First-principles data

single Mo adatom on monolayer h-BN under 3% of biaxial tension by HSE06+D3(BJ)//r2SCAN+rVV10 (remark: the same calculation in r2SCAN+rVV10 missed its lab check on metal adatoms) -> E_ad, free-atom reference (negative for exothermic adsorption) -0.372 eV
In_1 on Rh(100) by RPBE (remark: the same calculation in r2SCAN+rVV10 missed its lab check on metal adatoms) -> E_ad, free-atom reference (negative for exothermic adsorption) -3.283 eV
a single Co adatom on Al(110) by PBEsol (remark: the same calculation in r2SCAN+rVV10 missed its lab check on metal adatoms; the adatom is metastable, as it's lower once it enters or rearranges the surface) -> E_ad, free-atom reference (negative for exothermic adsorption) -5.821 eV
a single Bi adatom on Ru(10-10) by RPBE (remark: the same calculation in r2SCAN+rVV10 missed its lab check on metal adatoms; the program warned about an electronic state; the slab's magnetism may be an artefact) -> E_ad, free-atom reference (negative for exothermic adsorption) -4.074 eV
a single O adatom on W(211) by r2SCAN+rVV10 (remark: not checked against measurements; the program warned about an electronic state; the slab's magnetism may be an artefact) -> E_ad, free-atom reference (negative for exothermic adsorption) -7.631 eV
a single W adatom on Cu(111) with Co in a quarter of its top layer by RPBE (remark: the same calculation in r2SCAN+rVV10 missed its lab check on metal adatoms; the adatom is metastable, as it's lower once it enters or rearranges the surface; the added element's arrangement is assumed) -> E_ad, free-atom reference (negative for exothermic adsorption) -3.956 eV
Os_1 on Au(111) by r2SCAN+rVV10 (remark: this method missed its lab check on metal adatoms) -> E_ad, free-atom reference (negative for exothermic adsorption) -3.604 eV
Mn_1 on Pd(111) by RPBE (remark: the same calculation in r2SCAN+rVV10 missed its lab check on metal adatoms; the slab's magnetism may be an artefact) -> E_ad, free-atom reference (negative for exothermic adsorption) -3.131 eV